DFT results

Task: estimate the r2SCAN meta-GGA result for Li₅Ce₅Si₄N₁₂ in P4̄b2, No. 117.
Answer: electron effective mass m_n* (density of states) 3.2 mₑ, effective density of states for electrons at T = 300 K 1.4e+20 cm^-3, separation between the lowest conduction band and the next one of the same spin 0.00 eV, exchange splitting between the conduction band minima of the two spin channels 0.24 eV, hole density-of-states effective mass 20 mₑ and N_V (300 K) 2.3e+21 cm^-3

Q: What does r2SCAN meta-GGA give for La2Sc4Sn3O2 in I4/mmm?
A: The magnetic moment is 0.14 Bohr magnetons per atom.

Task: estimate the r2SCAN meta-GGA result for La2Cu3ZnGe4 in P-4m2.
Answer: 3d orbital population per Zn atom (occupied states) 9.9, DOS-weighted average of E − E_F over occupied Zn 3d states -7.67 eV, 4s orbital population per Ge atom (occupied states) 1.5, DOS-weighted average of E − E_F over occupied Ge 4s states -8.68 eV, 4p orbital population per Ge atom (occupied states) 3.1 and DOS-weighted average of E − E_F over occupied Ge 4p states -3.02 eV

Task: estimate the r2SCAN shifted to the HSE06 gap result for AuScSnS₃ in Cmcm, No. 63.
Answer: theoretical E_onset − E_g 0.72 eV, threshold energy for direct absorption of 10 per micrometer 1.98 eV, direct contribution to the absorption coefficient at 589 nm 26 per μm and ideal PCE at 0.5 μm absorber thickness (direct transitions only) 13.8 %